Simulation summary

Neutral V_{Al} (13-fold site) in Al₃Co (Cmcm, orthorhombic) (24-atom cell, Co-rich) was studied in r²SCAN (remark: doubtful: a missing or small moment may come from starting with too little spin, or none), where its defect formation enthalpy ΔH_f equals 1.36 eV.
Within r²SCAN, a neutral Ge vacancy (4-fold site) in Sr2Cu4InGe3 (P-4m2) (30-atom cell, from the pure elements) (remark: doubtful) is found to have a defect formation enthalpy ΔH_f of 1.32 eV.
Within r²SCAN, neutral V_{O} (2-fold site) in AsAuO₃ (C2/m, monoclinic) (30-atom cell, from the pure elements) is found to have a defect formation enthalpy ΔH_f of 3.22 eV.
Neutral Hfᵢ in Hf₂S₃Se₅Sn₂ (P3m1, trigonal) (36-atom cell, from the pure elements) was studied in PET-OMat-S+D3(BJ) (machine-learned potential), where its defect formation enthalpy ΔH_f equals -2.67 eV.